Simulation summary

Q: What does r²SCAN give for Ba₃Pt₂Ga₂ (No. 71)?
A: The interband ε2 (0.5 eV) is 43, the interband ε2 (0.75 eV) is 27, the interband ε2 (1 eV) is 21, the interband ε2 (1.25 eV) is 22, the interband ε2 (1.5 eV) is 18 and the interband ε2 (2 eV) is 11.

Task: estimate the r²SCAN result for Ag₉ZnAl₂ (No. 123).
Answer: interband ε2 (3 eV) 5.9 and interband ε2 (5 eV) 3.9

Task: estimate the r²SCAN result for V₃Mn₂Fe (No. 123).
Answer: interband ε2 (3 eV) 22 and interband ε2 (5 eV) 9.3

Q: What does r²SCAN give for La2CuAg3Sn4 (P-4m2)?
A: The interband ε2 (3 eV) is 13 and the interband ε2 (5 eV) is 6.4.

Q: What does r²SCAN give for LiPdPtGa (No. 119)?
A: The interband ε2 (3 eV) is 9.5 and the interband ε2 (5 eV) is 5.6.

Task: estimate the r²SCAN result for Y₂FeB₁₀ (No. 55).
Answer: interband ε2 (3 eV) 12 and interband ε2 (5 eV) 9.4

Task: estimate the r²SCAN result for LiCeNi₄ (No. 216).
Answer: interband ε2 (0.5 eV) 72, interband ε2 (0.75 eV) 60, interband ε2 (1 eV) 55, interband ε2 (1.25 eV) 35, interband ε2 (1.5 eV) 34 and interband ε2 (2 eV) 24

Task: estimate the r²SCAN result for BaZn9Al2 (I41/amd).
Answer: interband ε2 (0.5 eV) 111, interband ε2 (0.75 eV) 71, interband ε2 (1 eV) 60, interband ε2 (1.25 eV) 57, interband ε2 (1.5 eV) 53 and interband ε2 (2 eV) 34

Task: estimate the r²SCAN result for Ca₂HfPt₇As₃ (No. 119).
Answer: interband ε2 (0.5 eV) 27, interband ε2 (0.75 eV) 32, interband ε2 (1 eV) 30, interband ε2 (1.25 eV) 27, interband ε2 (1.5 eV) 25 and interband ε2 (2 eV) 18

Task: estimate the r²SCAN result for westerveldite (FeAs).
Answer: interband ε2 (0.5 eV) 17, interband ε2 (0.75 eV) 38, interband ε2 (1 eV) 36, interband ε2 (1.25 eV) 34, interband ε2 (1.5 eV) 26 and interband ε2 (2 eV) 27

Task: estimate the r²SCAN result for MoNiIr₂ (No. 59).
Answer: interband ε2 (3 eV) 35 and interband ε2 (5 eV) 10

Q: What does r²SCAN give for Y₂Ir₂ZnAl (No. 72)?
A: The interband ε2 (3 eV) is 14 and the interband ε2 (5 eV) is 7.5.

Task: estimate the r²SCAN result for LaCu2InSi (P4/nmm).
Answer: interband ε2 (0.5 eV) 34, interband ε2 (0.75 eV) 29, interband ε2 (1 eV) 22, interband ε2 (1.25 eV) 16, interband ε2 (1.5 eV) 12 and interband ε2 (2 eV) 16

Q: What does r²SCAN give for Y2Pd2Cu (C2/m)?
A: The interband ε2 (0.5 eV) is 62, the interband ε2 (0.75 eV) is 45, the interband ε2 (1 eV) is 35, the interband ε2 (1.25 eV) is 25, the interband ε2 (1.5 eV) is 19 and the interband ε2 (2 eV) is 14.

Q: What does r²SCAN give for ScRh₃ (No. 194)?
A: The interband ε2 (0.5 eV) is 79, the interband ε2 (0.75 eV) is 59, the interband ε2 (1 eV) is 50, the interband ε2 (1.25 eV) is 45, the interband ε2 (1.5 eV) is 35 and the interband ε2 (2 eV) is 27.

Task: estimate the r²SCAN result for SrCaZn₂ (No. 38).
Answer: interband ε2 (0.5 eV) 55, interband ε2 (0.75 eV) 41, interband ε2 (1 eV) 26, interband ε2 (1.25 eV) 19, interband ε2 (1.5 eV) 13 and interband ε2 (2 eV) 6.5

Task: estimate the r²SCAN result for Ni₉SnSb₂ (No. 123).
Answer: interband ε2 (3 eV) 8.7 and interband ε2 (5 eV) 9.0

Q: What does r²SCAN give for RbNa₂Si₁₇ (No. 227)?
A: The interband ε2 (0.5 eV) is 51, the interband ε2 (0.75 eV) is 19, the interband ε2 (1 eV) is 7.6, the interband ε2 (1.25 eV) is 3.2, the interband ε2 (1.5 eV) is 2.3 and the interband ε2 (2 eV) is 1.2.

Q: What does r²SCAN give for YMg3Rh4 (P4/mmm)?
A: The interband ε2 (3 eV) is 9.1 and the interband ε2 (5 eV) is 6.7.

Task: estimate the r²SCAN result for La₃Pt₄Au₂ (No. 12).
Answer: interband ε2 (0.5 eV) 53, interband ε2 (0.75 eV) 30, interband ε2 (1 eV) 21, interband ε2 (1.25 eV) 17, interband ε2 (1.5 eV) 15 and interband ε2 (2 eV) 17

Task: estimate the r²SCAN result for CaNiBN (No. 129).
Answer: interband ε2 (0.5 eV) 6.1, interband ε2 (0.75 eV) 1.6, interband ε2 (1 eV) 4.6, interband ε2 (1.25 eV) 7.2, interband ε2 (1.5 eV) 11 and interband ε2 (2 eV) 12

Q: What does r²SCAN give for MgZr3N (Cmcm)?
A: The interband ε2 (3 eV) is 12 and the interband ε2 (5 eV) is 6.5.

Q: What does r²SCAN give for Ba5Pd2Zn5 (C2/m)?
A: The interband ε2 (3 eV) is 6.0 and the interband ε2 (5 eV) is 3.2.

Task: estimate the r²SCAN result for Ta2SiC (P63/mmc).
Answer: interband ε2 (0.5 eV) 42, interband ε2 (0.75 eV) 38, interband ε2 (1 eV) 26, interband ε2 (1.25 eV) 22, interband ε2 (1.5 eV) 24 and interband ε2 (2 eV) 39